DFT results

According to DFT (PBE), an isolated sheet of ordered Mo$_{0.75}$W$_{0.25}$S$_{2}$ (remark: doubtful: it includes the strain energy of another functional's geometry) has an energy of mixing from MoS2 and WS2 as such sheets of -1.731 meV/atom.